compound  case  method  shortest bond from adsorbate S to surface Cu [angstrom]
MeSH adsorbed on bare Cu(111)  coverage 1.14 per nm², intact  rev-vdW-DF2  2.35